{"compound": "Sc4Ru3Pd", "space_group": "P4/mmm", "system": "neutral V_Ru (site 2 of 3), supercell size: 32 atoms, reference: pure elements", "method": "GGA-PBEsol", "E_f [eV]": 0.97}